First-principles data

Cs3MnO3 (P-1, no. 2) was studied in r2SCAN+U, where its band-gap shift per unit pressure equals -27.1 meV/GPa, its calculated change in band gap per unit volumetric strain equals 0.74 eV, its calculated dE_g^dir/d ln V equals 0.49 eV, its slope of ln(magnetic moment) vs. ln(volume) equals 0.07 and its inverse volume compressibility equals 27.5 GPa.

Within r²SCAN, La4InGe2 (I-42d, no. 122) is found to have a closest La–Ge contact distance of 3.10 Å and a closest La–In contact distance of 3.22 Å.